DFT results

| formula | system | method | IAO charge on Ta [e] | mean intrinsic atomic orbital charge per acetate ligand [e] | mean IAO fragment charge per hydroxido ligand [e] | sum of IAO atomic charges over the coordinated water molecule [e] | intrinsic atomic orbital (IAO) partial charge of the oxo ligand [e] | net atomic charge of the most positive H from IAO population analysis [e] |
|---|---|---|---|---|---|---|---|---|
| aqueous [TaO(C₂H₃O₂)₂(OH)₂(H₂O)]⁻ ion | distorted octahedral, singlet, ligand bound by 2 carboxyl O; ligand, in any protonation state: acetate | ωB97M-V/SMD//B3LYP-D4 with no outer waters | 1.88 | -0.61 | -0.44 | 0.03 | -0.81 | 0.403 |